Simulation summary

orthorhombic CuBiSCl2 (Cmcm, orthorhombic)
functional: DFT (LDA)
remark: doubtful: it includes the strain energy of another functional's geometry
ΔH_f: -0.75 eV per atom

tetragonal TiMo3Co8 (P-4m2, tetragonal)
functional: DFT-PBEsol
ΔH_f: -0.08 eV per atom

Bi4S3Te3 (R3m)
functional: DFT-r2SCAN
remark: doubtful: it includes the strain energy of another functional's geometry
ΔH_f: -0.33 eV per atom

monoclinic Ir2PtNiGe4 (Pm, monoclinic)
functional: PET-OMat-S (machine-learned potential)
ΔH_f: -0.37 eV per atom

tetragonal LiGdO2 (I4_1/amd, tetragonal)
functional: SevenNet-0+D3(BJ) (machine-learned potential)
remark: doubtful: it relaxed to a cell whose proportions differ from the given one's by over 8%
ΔH_f: -2.94 eV per atom

orthorhombic Sn5ZrCr4O15 (Cmm2, orthorhombic)
functional: PBE+U
ΔH_f: -1.98 eV per atom

rhombohedral zinc germanium nitride (R3m, rhombohedral)
functional: DFT-PBE
ΔH_f: -0.02 eV per atom

trigonal Sn2PtSe6 (P-3m1, trigonal)
functional: PBE+D3(BJ)
ΔH_f: -0.37 eV per atom

monoclinic WReS2Se2 (Pm, monoclinic)
functional: DFT (LDA)
remark: doubtful: it includes the strain energy of another functional's geometry
ΔH_f: -0.60 eV per atom

MgSiO3 (C2/m)
functional: RPBE
remark: doubtful: it includes the strain energy of another functional's geometry
ΔH_f: -2.54 eV per atom
observed: MgSiO3 (I): formation enthalpy -1548.9 kJ/mol (298.15 K, HF solution calorimetry)

tetragonal ordered Hf0.5Ti0.5C (P4/mmm, tetragonal)
functional: DFT-PBEsol
ΔH_f: -0.91 eV per atom

BaSrCoF6 (Aea2)
functional: PBE+U
ΔH_f: -3.56 eV per atom

In2Al3P5 (Imm2)
functional: DFT-PBEsol
ΔH_f: -0.42 eV per atom

trigonal ordered Mg0.25Cd0.5Zn0.25O (P3m1, trigonal)
functional: DFT-PBEsol
remark: doubtful: it includes the strain energy of another functional's geometry
ΔH_f: -1.56 eV per atom

rhombohedral PbSi6C5Ge2 (R3m, rhombohedral)
functional: rev-vdW-DF2
ΔH_f: 0.38 eV per atom

monoclinic Gd3Pt5Pd2As4 (C2/m, monoclinic)
functional: PBE+U
ΔH_f: -0.88 eV per atom

Ga4AlAs5 (I-4m2)
functional: DFT-PBEsol
remark: doubtful: it includes the strain energy of another functional's geometry
ΔH_f: -0.33 eV per atom

cubic cobalt aluminide (P2_13, cubic)
functional: DFT-PBE
ΔH_f: -0.44 eV per atom
observed: CoAl (Pm-3m): formation enthalpy -108 kJ/mol

rhombohedral cadmium iodide (R-3m, rhombohedral)
functional: r²SCAN+rVV10
ΔH_f: -0.98 eV per atom
observed: CdI2 (phase not stated): formation enthalpy -48.6 kcal/mol, or -0.703 eV/atom (298 K)

tetragonal Ba2HfPbO6 (P4/mmm, tetragonal)
functional: DFT-r2SCAN
ΔH_f: -2.78 eV per atom

CaPbAl4Se8 (P422)
functional: DFT-PBEsol
remark: doubtful: it includes the strain energy of another functional's geometry
ΔH_f: -0.96 eV per atom

MgCuO2 (Cm)
functional: MACE-MPA-0 (machine-learned potential)
ΔH_f: -1.63 eV per atom

tetragonal lithium iron arsenate (I-4, tetragonal)
functional: DFT-PBE
ΔH_f: -1.39 eV per atom

tetragonal Sr2NbZrS2O4 (I4/m, tetragonal)
functional: MACE-MPA-0 (machine-learned potential)
ΔH_f: -2.55 eV per atom

rhombohedral SbAlO3 (R3m, rhombohedral)
functional: MACE-MPA-0 (machine-learned potential)
ΔH_f: -2.18 eV per atom

tetragonal ordered Ba0.5Sr0.5HfO3 (P4/mmm, tetragonal)
functional: MACE-MPA-0+D3(BJ) (machine-learned potential)
ΔH_f: -3.62 eV per atom

Ti2MoCu3 (P3m1)
functional: DFT (LDA)
ΔH_f: 0.15 eV per atom

Pb2CGe (P3m1)
functional: DFT-r2SCAN
remark: doubtful: it includes the strain energy of another functional's geometry
ΔH_f: 0.74 eV per atom

orthorhombic MgInB2C2 (Pmm2, orthorhombic)
functional: rSCAN
remark: doubtful: it includes the strain energy of another functional's geometry
ΔH_f: 0.29 eV per atom

rhombohedral Bi2FeAlO6 (R3, rhombohedral)
functional: LAK
remark: not the ground state; doubtful: it includes the strain energy of another functional's geometry
ΔH_f: -1.94 eV per atom

rhombohedral Mn2NiLiSb2 (R3m, rhombohedral)
functional: PET-OMat-S (machine-learned potential)
ΔH_f: -0.07 eV per atom

orthorhombic AlB5As6 (Amm2, orthorhombic)
functional: DFT (LDA)
remark: doubtful: it includes the strain energy of another functional's geometry
ΔH_f: 0.51 eV per atom